Within DFT (r2SCAN), IrLaSb [P6̄2m] is found to have a volume-specific absorption cross-section σ_abs/V of a small sphere in H₂O (400–700 nm) of 9.2 μm²/μm³ and a volume-specific absorption cross-section σ_abs/V of a small sphere in H₂O (700–1350 nm) of 3.8 μm²/μm³.
V2PdN [Pmmn] was studied in r2SCAN + SOC, where its Pd orbital moment for magnetization along the c axis equals -0.003 Bohr magnetons and its Pd orbital moment for magnetization along the a axis equals -0.001 Bohr magnetons.
Cs₄Sb₂O₅ [Cm] was studied in DFT (r2SCAN), where its non-SOC r2SCAN band gap equals 3.13 eV.
Ag₂Ca₂Ba [Cmc2₁] was studied in DFT (r2SCAN), where its volume equals 33.8 Å3/atom.